First-principles data

formula  symmetry  system  method  remark  shortest Ti-N distance (among the unstrained crystal's neighbours, at the highest stress) [Å]  longest Ti-N distance (among the unstrained crystal's neighbours, at the highest stress) [Å]
NTi  #225  under [100] uniaxial tensile stress  r²SCAN  past the first instability in r2SCAN  2.07  2.43